* (100)-oriented perovskite NaSbO$_3$ surface: band alignment in G0W0 (on r2SCAN's bands) (remark: about 1.5 eV less on a face of like energy) G0W0 ionization potential 8.47 eV, electron affinity χ at the G_0W_0 level 4.71 eV, E$_v$(rutile TiO$_2$) − E$_v$ at the G0W0 level 0.30 eV
* (001)-oriented Y$_5$Si$_2$B$_8$ surface in P4/mbm: r2SCAN meta-GGA γ$_{surf}$ 1.38 J m⁻²
* scandium zirconium nitride (Sc$_4$ZrN$_5$) in C2/m: r2SCAN meta-GGA D$_{calc}$ 4.93 g/cm³, decomposition energy ΔE$_d$ (compound minus competing phases) 2 meV atom⁻¹, cohesive energy 6.75 eV/atom, density of states at the Fermi level 0.14 per eV per atom
* Te$_4$O$_9$ in R$\bar{3}$: r2SCAN+rVV10 exfoliation energy (E$_{exf}$) 31.67 meV/Å^2
* Sc3CO2 in Immm, (010) surface: r2SCAN meta-GGA E$_{ad}$ (intact N$_2$, r2SCAN) -0.43 eV
* (100)-oriented KBa$_4$Sb$_3$O surface in I4/mcm: r2SCAN+rVV10 ionisation energy 2.57 eV
* Sc2Tc3Si4 in P21/c, (010) surface: r2SCAN meta-GGA E$_{vac}$ − E$_F$ 3.68 eV
* rock-salt SrPo: HSE06 hybrid DFT p-type Fermi surface complexity factor calculated with the HSE06 hybrid functional 1.6, minimum effective mass of holes over all directions at the HSE06 level 0.38 m0, largest principal hole effective mass (HSE06) 0.38 m0, minimum vertical separation between the two highest valence bands near the VBM (HSE06) 0.00 eV, assured N$_v$*K* for holes (HSE06) 1.6, assured valence-band density of states effective mass at the HSE06 level 0.53 m0